DFT results

2H-WS2 (P63/mmc) with V on 12.5% of the W sites (2.3×10²¹ cm⁻³), bulk layered crystal, periodic array of neutral dopants, at the undoped r2SCAN+rVV10 lattice, no spin-orbit coupling | HSE06 on r²SCAN+rVV10 geometries (remark: not checked against measurements; unreliable, as the coarse k-mesh may polarize the carriers falsely) | minority-minus-majority spin splitting of the valence band maximum (VBM) 0.783 eV | CB edge exchange splitting (minority spin minus majority spin) 0.128 eV
otherwise clean Si(001)-2×1, with its top layer of Ge, reaction Si2H5* → SiH2* + SiH3* (decomposition of an adsorbed fragment; the group's SiH3 moves to a surface Ge atom that is three or more bonds from its site, and its Si atom bonds to a surface Ge atom that is two bonds from its site) at the two atoms of one dimer (Ge-Si2H5 and Ge-H), 2.36 nm² cell | transition-state theory on RPBE//r²SCAN+rVV10 (remark: r2SCAN+rVV10 missed its lab check on barriers; a lower path may exist; a state with two lone dangling bonds may have a lower, spin-polarized form; the reference surface relaxed to a lower form) | base-10 logarithm of the barrier-crossing rate constant in s⁻¹ at 400 °C -5.3 | base-10 logarithm of the barrier-crossing rate constant in s⁻¹ at 600 °C -1.1 | base-10 logarithm of the barrier-crossing rate constant in s⁻¹ at 800 °C 1.4
formation of HCO* and OH* from HCOOH* on molybdenum (321) precovered with C<sub>6</sub>H<sub>6</sub> at an areal density of 1.2 × 10¹⁴ cm⁻², periodic surface cell of 1.67 square nanometres | r²SCAN+rVV10//rev-vdW-DF2 (remark: the same calculation in rev-vdW-DF2 missed its lab check on clean surfaces' barriers; the clean surface's cell may differ in width) | ΔE<sub>TS</sub> relative to the clean surface (gas-phase reference for both) -0.02 eV
wurtzite gallium nitride (P6<sub>3</sub>mc, no. 186), P–Ga defect pair (P<sub>N</sub>–Ga<sub>i</sub>), charge +1, C1 symmetry, further mode above the host's phonon bands: the only one, largest on an N with 5 Ga as neighbours | DFT (r2SCAN) | ν<sub>harm</sub> 798 cm^-1
amorphous In-Ga oxide (In:Ga = 2:1), O atom (bonded to 2 In and 2 Ga at 2.04 to 2.19 Å), defect-free, quenched sample 6 | r²SCAN with semicore states (remark: such values missed their lab check; a learned potential made the glass) | ¹⁷O C_Q 1.53 MHz
a single Na adatom on bare InP(110) | DFT-PBEsol (remark: the same calculation in r2SCAN+rVV10 missed its lab check on barriers) | ΔE<sub>hop</sub>, second easiest direction 0.591 eV
wurtzite beryllium oxide (P6<sub>3</sub>mc, no. 186), S–vacancy defect pair (SO–VO), lowest-energy structure on the migration pathway | DFT (r2SCAN) (remark: a rival form or path lies close; not checked against measurements) | relaxation volume for q = +2, E<sub>F</sub> at the VBM 17.6 Å³ | relaxation volume (charge state +2, electron reservoir at the CBM) 33.4 Å³
ScAl (Pm-3m, no. 221), vacancy-mediated migration of Si, begun from Si on an Sc site and an Sc vacancy, lowest pair configuration with Si relocated to an Al site | RPBE on r²SCAN geometries (remark: the same calculation in r2SCAN missed its lab check; the whole cell distorts, so it may depend on the cell's size; may not be converged with the cell's size) | diffusion activation energy at constant vacancy concentration 0.81 eV